Computed values

crystal  space group  case  theory  remark  defect formation energy [eV]
MnPdNi2  P4/mmm  neutral Mn vacancy, 32-atom cell, from the pure elements  PBEsol  -  2.12
Sr3MgY3S8  R-3m  neutral Y vacancy, 30-atom cell, from the pure elements  HSE06  doubtful: it includes the strain energy of another functional's geometry  5.62
Rb1 S5 Tl1  Cm  neutral vacancy on the S sublattice (site 1 of 3), 28-atom cell, from the pure elements  r²SCAN+D3(BJ)-ATM  -  0.46
As1 O4 Ru1  I4₁md  neutral vacancy on the Ru sublattice, 24-atom cell, from the pure elements  WC  doubtful: it includes the strain energy of another functional's geometry  3.09
Ga3 Rh4 Sc1  Pmmm  neutral Rh antisite on the Ga site (next to 4 Ga, 8 Rh and 2 Sc), 32-atom cell, from the pure elements  r2SCAN  -  1.62
Al3 Au1 Sc2  R3̄m  neutral Au antisite on the Sc site, 24-atom cell, from the pure elements  PBEsol  -  1.12
Bi2 Ra2 Zn1  C2/c  neutral vacancy on the Bi sublattice, 30-atom cell, from the pure elements  PET-MAD-S 1.6 (machine-learned potential)  -  2.20
ordered ZrCuSiAs₀.₅P₀.₅  P4mm  neutral vacancy on the As sublattice, 32-atom cell, from the pure elements  PBEsol  -  2.28
HfSn3S3Se5  P3m1  neutral Se-on-Sn antisite (site 3 of 3), 36-atom cell, from the pure elements  HSE06+D3(BJ)  doubtful: it includes the strain energy of another functional's geometry  2.47
Ca1 N2 Zr1  R3̄m  neutral interstitial H, 28-atom cell, from the pure elements  r2SCAN  -  0.82
NaAuSe2  P21/c  neutral He interstitial, 32-atom cell, from the pure elements  r2SCAN  -  0.76
Cu1 Ru1 Zn2  C2/m  neutral Zn antisite on the Cu site, 36-atom cell, from the pure elements  SevenNet-l3i5 (machine-learned potential)  -  -0.01
Al4 Co2 Cu1 Ni1  P4/mmm  neutral interstitial H, 32-atom cell, from the pure elements  r2SCAN  doubtful: it includes the strain energy of another functional's geometry  0.90
ordered InP₀.₁₂₅As₀.₃₇₅Sb₀.₅  Pm  neutral vacancy on the In sublattice (site 5 of 8), 32-atom cell, from the pure elements  rMS-RPBEl  doubtful: it includes the strain energy of another functional's geometry  2.32
Al5 As3 Ga1 N3  P1  neutral vacancy on the Al sublattice (next to 5 As), 24-atom cell, from the pure elements  HSE06  doubtful: it includes the strain energy of another functional's geometry  0.47
In1 Pd7 Sb2  I4/mmm  neutral vacancy on the Pd sublattice (8-fold site), 30-atom cell, from the pure elements  r²SCAN+SOC  doubtful: it includes the strain energy of another functional's geometry  1.00
Al3 Cu2 Ni1 Y3  P31m  neutral Cu self-interstitial, 27-atom cell, from the pure elements  HSE06  doubtful: it includes the strain energy of another functional's geometry  1.43
La8 P3 Sb1 Te4  R3̄m  neutral vacancy on the Te sublattice (site 2 of 2), 32-atom cell, from the pure elements  r2SCAN  -  4.54
Cu4 Sc3 Si4  C2/m  neutral vacancy on the Cu sublattice, 33-atom cell, from the pure elements  HSE06  doubtful: it includes the strain energy of another functional's geometry  1.54
C1 Hf2 Rh6  Fm3̄m  neutral interstitial O, 36-atom cell, from the pure elements  HSE06  doubtful: it includes the strain energy of another functional's geometry  0.90
Co2 Fe9 Pt1  P4/mmm  neutral Pt antisite on the Fe site (next to 4 Co and 10 Fe), 24-atom cell, from the pure elements  LDA  doubtful: it includes the strain energy of another functional's geometry  -0.38
C1 Hf2 N2 Ti1  P3̄m1  neutral N antisite on the C site, 24-atom cell, from the pure elements  PET-MAD-S 1.6 (machine-learned potential)  -  -1.58
Au4 Fr1 K1 P2  I4̄m2  neutral vacancy on the Fr sublattice, 32-atom cell, from the pure elements  r²SCAN+SOC  doubtful: it includes the strain energy of another functional's geometry  2.64
Fe1 K1 Mo2 O8  P3̄  neutral vacancy on the Mo sublattice, 36-atom cell, from the pure elements  PBEsol  doubtful: two programs disagree under PBEsol  9.88
Ca1 Cu1 Ga2 Pt1  I4̄m2  neutral Ga antisite on the Cu site, 25-atom cell, from the pure elements  r2SCAN  -  -0.26
ordered MoS₀.₅Se₀.₅Te  -  neutral vacancy on the Se sublattice in a sheet, 36-atom cell, from the pure elements  LDA  doubtful: it includes the strain energy of another functional's geometry  3.07
Nb1 O6 Ta2  P4₂/mnm  neutral vacancy on the Nb sublattice, 36-atom cell, from the pure elements  MS-B86bl  doubtful: it includes the strain energy of another functional's geometry  0.07
BaCaAu2  Fm-3m  neutral Au-on-Ca antisite, 32-atom cell, from the pure elements  PET-MAD-S 1.6 (machine-learned potential)  -  0.61
Ga5 In1 P6  Pmm2  neutral vacancy on the P sublattice (site 1 of 4), 24-atom cell, from the pure elements  PET-OMat-S (machine-learned potential)  -  3.16
ordered Cd₀.₆Zn₀.₄S₀.₂Se₀.₈  Cm  neutral Se self-interstitial, 30-atom cell, from the pure elements  PBEsol  -  1.62
La5 Zn3  P4/mmm  neutral Zn self-interstitial, 32-atom cell, Zn-rich  r2SCAN  -  0.54
Hf1 S4 Sn1  C2/m  neutral S self-interstitial, 36-atom cell, from the pure elements  MACE-MPA-0+D3(BJ) (machine-learned potential)  -  0.72